Simulation summary

## amorphous InGaZnO$_{4}$ (a-InGaZnO$_{4}$), Zn atom (bonded to 5 O; to 4 O without the defect; 3.89 Å from the defect) at an O vacancy (charge +2; the missing O was bonded to 2 Ga and 1 Zn; nearest metals Zn at 1.9 Å, Ga at 2.1 Å, Ga at 2.7 Å, In at 3.6 Å and Ga at 3.8 Å)
HSE06 on r2SCAN geometries results
remark: such values missed their lab check; a learned potential made the glass; includes a lasting rearrangement of the glass; the sign means little, as η is near 1
C_Q(⁶⁷Zn): 13.1 MHz